Crystal, Symmetry, Case, Theory, Remark, Result, expt.
kotulskite (PdTe), P63/mmc, "(10-10) surface, 14.4 Å film", HSE06, -, calculated band gap Eg 0.00 eV, "bulk PdTe (NiAs type, P63/mmc): band gap 0 eV (a metal, no gap)"
In7P2As3Sb2, "Cm, #8", -, HSE06, -, calculated HOMO-LUMO gap 0.000 eV, -
RaI4, "P-1, #2", "substitutional Te impurity at the I site (site 2 of 4), 1 in 24", r2SCAN+D3(BJ)-ATM, doubtful: it includes the strain energy of another functional's geometry, substitution energy 1.82 eV, -
TiSi2, P3212, "Ga substituting for Ti, 1 in 9", r2SCAN, -, length of lattice vector a 4.715 angstrom; c-axis lattice parameter 6.577 angstrom; mean dopant–neighbour distance over the 10 closest atoms 2.773 angstrom; per-atom volume change ΔV/V0 0.791 %, -